Computed values

ωB97X-D3(BJ) predicts that gaseous GaCpCl2 (name: dichloro(cyclopentadienyl)gallium) has a smallest gallium–carbon internuclear separation (central atom to ligand) of 2.102 Å, a longest Ga(center)–C(ligand) distance of 3.077 Å, a smallest gallium–chlorine internuclear separation (central atom to ligand) of 2.123 Å, a longest Ga(center)–Cl(ligand) distance of 2.142 Å, a Cl-Ga-Cl bond angle of 116 ° and a θ_min(Cl–Ga–Cp) of 102 °. ωB97X-D3(BJ) gives gaseous GaMe2(dmp)⁺ (doublet, cation of: (3-dimethylaminopropyl)dimethylgallium) a smallest gallium–carbon internuclear separation (central atom to ligand) of 1.946 Å, a longest Ga(center)–C(ligand) distance of 2.423 Å, a Ga–N distance of 2.076 Å, a smallest angle between two Ga–C bonds at the same Ga atom of 100 °, a max. bond angle C-Ga-C of 137 ° and a smallest carbon–gallium–nitrogen angle of 84 °. PBE0-D3(BJ) predicts that gaseous GaMe2(nPr) has a shortest Ga-C bond length (center to ligand) of 1.964 Å, a max. Ga-C bond length (central atom to ligand) of 1.973 Å, an IAO atomic charge at the Ga centre of 0.92 e and a central-atom Ga charge from Bader charge analysis of 1.31 e. ωB97X-D3(BJ) gives gaseous GaMe2(OSiH3)⁺ (doublet, cation of: dimethyl(siloxo)gallium) a smallest gallium–carbon internuclear separation (central atom to ligand) of 1.928 Å, a longest Ga(center)–C(ligand) distance of 2.253 Å, a Ga–O distance of 1.709 Å, a C-Ga-C bond angle of 107 °, a smallest carbon–gallium–oxygen angle of 103 ° and a widest C–Ga–O angle of 149 °. PBE0-D3(BJ) gives gaseous GaMe3(OH2) a shortest Ga-C bond length (center to ligand) of 1.967 Å, a max. Ga-C bond length (central atom to ligand) of 1.979 Å, a r(Ga-O) between the central atom and the ligand of 2.276 Å, an IAO atomic charge at the Ga centre of 0.90 e and a central-atom Ga charge from Bader charge analysis of 1.38 e. ωB97X-D3(BJ) gives gaseous Ga(allyl)3 (name: tris(allyl)gallium) a smallest gallium–carbon internuclear separation (central atom to ligand) of 1.981 Å, a longest Ga(center)–C(ligand) distance of 3.890 Å, a smallest allyl-Ga-allyl angle of 89 degrees and a largest allyl-Ga-allyl angle of 140 degrees. ωB97X-D3(BJ) predicts that gaseous Ga(EtCp)Me2⁻ (doublet, anion of: (ethylcyclopentadienyl)dimethylgallium) has a smallest gallium–carbon internuclear separation (central atom to ligand) of 2.012 Å, a longest Ga(center)–C(ligand) distance of 3.568 Å, a C-Ga-C bond angle of 114 °, a smallest C-Ga-EtCp angle of 86 degrees and a largest C-Ga-EtCp angle of 116 degrees. ωB97X-D3(BJ) gives gaseous GaMe2(CH2tBu)⁻ (doublet, anion of: dimethyl(neopentyl)gallium) (remark: the ion is at best metastable) a smallest gallium–carbon internuclear separation (central atom to ligand) of 2.038 Å, a longest Ga(center)–C(ligand) distance of 2.052 Å, a smallest angle between two Ga–C bonds at the same Ga atom of 107 ° and a max. bond angle C-Ga-C of 110 °. ωB97X-D3(BJ) gives gaseous Ga(MeCp)Me⁺ (singlet, cation of: methyl(methylcyclopentadienyl)gallium) a smallest gallium–carbon internuclear separation (central atom to ligand) of 1.923 Å, a longest Ga(center)–C(ligand) distance of 2.180 Å and a C-Ga-MeCp angle of 180 degrees. ωB97X-D3(BJ) gives gaseous GaMe2(CH2SiMe3) (name: dimethyl(trimethylsilylmethyl)gallium) a smallest gallium–carbon internuclear separation (central atom to ligand) of 1.961 Å, a longest Ga(center)–C(ligand) distance of 1.972 Å, a smallest angle between two Ga–C bonds at the same Ga atom of 119 ° and a max. bond angle C-Ga-C of 120 °. ωB97X-D3(BJ) gives gaseous GaMe2(CH2SiMe3)⁻ (doublet, anion of: dimethyl(trimethylsilylmethyl)gallium) (remark: the ion is at best metastable) a smallest gallium–carbon internuclear separation (central atom to ligand) of 2.036 Å, a longest Ga(center)–C(ligand) distance of 2.055 Å, a smallest angle between two Ga–C bonds at the same Ga atom of 109 ° and a max. bond angle C-Ga-C of 114 °. ωB97X-D3(BJ) gives gaseous GaMe2Et⁺ (doublet, cation of: ethyldimethylgallium) a smallest gallium–carbon internuclear separation (central atom to ligand) of 1.924 Å, a longest Ga(center)–C(ligand) distance of 2.321 Å, a smallest angle between two Ga–C bonds at the same Ga atom of 102 ° and a max. bond angle C-Ga-C of 156 °. PBE0-D3(BJ) gives gaseous GaMe2(CF3) a shortest Ga-C bond length (center to ligand) of 1.945 Å, a max. Ga-C bond length (central atom to ligand) of 2.037 Å, an IAO atomic charge at the Ga centre of 0.89 e and a central-atom Ga charge from Bader charge analysis of 1.34 e. PBE0-D3(BJ) gives gaseous GaMe2(CH2Ph) a shortest Ga-C bond length (center to ligand) of 1.961 Å, a max. Ga-C bond length (central atom to ligand) of 1.989 Å, an IAO atomic charge at the Ga centre of 0.93 e and a central-atom Ga charge from Bader charge analysis of 1.31 e. PBE0-D3(BJ) gives gaseous Ga(MeCp) a shortest Ga-C bond length (center to ligand) of 2.404 Å, a max. Ga-C bond length (central atom to ligand) of 2.429 Å, an IAO atomic charge at the Ga centre of 0.25 e and a central-atom Ga charge from Bader charge analysis of 0.49 e. ωB97X-D3(BJ) predicts that gaseous GaMe2(acac)⁺ (doublet, cation of: (acetylacetonato)dimethylgallium) has a smallest gallium–carbon internuclear separation (central atom to ligand) of 1.934 Å, a longest Ga(center)–C(ligand) distance of 2.296 Å, a centre-to-ligand Ga–O distance of 1.854 Å, a C-Ga-C bond angle of 103 °, a smallest carbon–gallium–oxygen angle of 98 ° and a widest C–Ga–O angle of 127 °. ωB97X-D3(BJ) predicts that gaseous GaMe3(OH2)⁺ (doublet, cation of: aquatrimethylgallium) has a smallest gallium–carbon internuclear separation (central atom to ligand) of 1.936 Å, a longest Ga(center)–C(ligand) distance of 2.382 Å, a Ga–O distance of 2.086 Å, a smallest angle between two Ga–C bonds at the same Ga atom of 99 °, a max. bond angle C-Ga-C of 150 ° and a smallest carbon–gallium–oxygen angle of 95 °.